Computed values

At the DFT-r2SCAN level, substitutional sulfur on the oxygen site neighboring a lithium interstitial defect in alpha-quartz SiO2 (net spin moment: 1 μB for charge 0, 0 μB for charge -1) (remark: one charge is never the lowest (negative U); such energies were too low in their lab check) shows a vertical emission energy if radiative (electron capture at charge 0) of 0.22 eV, a vertical photoionization energy (electron release from charge -1) of 4.01 eV, a vertical emission energy if radiative (hole capture at charge -1) of 2.60 eV and a vertical photoionization energy (hole release from charge 0) of 6.39 eV.
At the DFT-HSE06 level, substitutional niobium on the germanium site in ordered GeSe0.25S0.75 (P-1, No. 2) (ordered alloy phase, 2i site with 3 S in the first coordination shell, ⟨d⟩ = 2.44 Å, atoms exchanged with pure-element reservoirs) (remark: a hybrid suits this metal reservoir poorly; not checked against measurements) shows a formation energy with Fermi level at valence band top (charge -2) of 2.52 eV.
At the LAK on r2SCAN geometries level, β-Ga2O3 (C2/m) with Re on 8.33% of the Ga sites (3.2×10²¹ cm⁻³) (periodic array of neutral dopants, site beside 6 O, at the undoped r2SCAN lattice, no spin-orbit coupling) (remark: not checked against measurements; dopant states pin the Fermi level, so the carrier count is an estimate) shows a Fermi level above the conduction band edge (undoped host with as many electrons in rigid bands) of 0.551 eV and a density of states at the Fermi level (undoped host with as many electrons in rigid bands) of 9.8e+20 per eV per cm³.
At the LDA on rescaled PBEsol geometries level, the open step along [11-2] on the (111) surface of Pt (Fm-3m) (unreconstructed, one layer high, from the vicinal (354) surface with terraces 11.1 Å wide) (remark: the same calculation in r2SCAN+rVV10 missed its lab check) shows a step formation energy per period of 778 meV and a step formation energy per length of 162.8 meV/Å.
According to DFT-PBEsol, the band of the Si-H stretch of SiH bonded to three Mo (one mode per cell) at the reacting site before the step Cl* + SiH3* → SiH3Cl (earlier: SiH3Cl dissociates at its bond to Cl) on bare Mo(110) (1.1 nm² cell) has a mean length of the stretching bonds of 1.500 Å.
At the r2SCAN on r2SCAN+rVV10 geometries level, intact adsorbed Ti(NMe2)4 on clean (111) surface of copper (coverage = 0.67/nm2) shows a work function with the adsorbate of 3.42 eV.
At the r2SCAN+rVV10 level, a single Re adatom on Si(100)-(2×1), with one H on each dimer atom (including any reaction with the surface) (remark: this method missed its lab check; an atom lies within the surface; it reacts with the surface, and a lower structure may well be missing) shows a binding energy against the free atom (positive if bound) of 5.02 eV.
According to HSE06 at r2SCAN's lattice, substitutional lithium on the indium site in zinc blende InP (F-43m, No. 216) (charge -2, Td symmetry, local vibrational mode: the 2nd highest of 3, mostly of atoms other than the defect's Li, in a phonon gap) (remark: its lab check passed, but had no case like this) has a harmonic wavenumber (64-site cell, one k-point) of 266 cm-1.
According to r2SCAN+rVV10, Ca and Hf co-doped wurtzite AlN (16.7% and 16.7% of cation sites, respectively) ((0001) film, εxx = εyy = 0%, single SQS cell (Al32Ca8Hf8N48), lowest unconstrained switching pathway found, 48 f.u. switched) (remark: not checked against measurements) has a switching barrier of 39.5 meV per formula unit.
At the level of a mean-field microkinetic model on RPBE//rev-vdW-DF2 (worse than guessing on published processes), thermal ALD of ZrSi2 on Si-terminated ZrSi2(021) (axes c < a < b) from ZrCpCl3, then SiH2Cl2 (doses: 10 Pa for 2 s then 100 Pa for 10 s, with 5 s purges) (remark: this model missed its lab check; the model has no sink for the precursor's carbon, so any that stays limits growth; some by-products' volatility is assumed; saturation is unsure, as dense layers rebuild the surface; no growth of ZrSi2; that may be false, as this functional puts deposition too far uphill; not yet steady) shows a net Si growth per cycle (400 °C) of 0.0059 atoms/nm² and a net Zr growth per cycle (400 °C) of 0.00 atoms/nm².
At the HISS level, C on O's site with added H near the interface of amorphous SiO2 on amorphous InGaZnO4 (model 2) (3.4 Å into the amorphous InGaZnO4 from interface 2) (remark: one site in one model; shallow levels aren't counted; the passivant doesn't stay bonded at the defect; includes a wider rearrangement of the stack) shows a stable charge with the Fermi level at the VBM of amorphous InGaZnO4 of 7 e and a stable charge with the Fermi level at the CBM of amorphous InGaZnO4 of -1 e.
At the HISS level, substitutional molybdenum on the titanium site in rutile TiO2 (P42/mnm, No. 136) (total magnetic moment 2 μB for q = 0 and 3 μB for q = -1, metastable configuration at q = 0) (remark: the carrier changes its orbital on the way; depends on the cell's size; from an extrapolated curve; such barriers missed their lab check, and real ones can be far lower) shows a classical capture barrier from the configuration-coordinate curves (electron capture at charge 0) of 0.00 eV.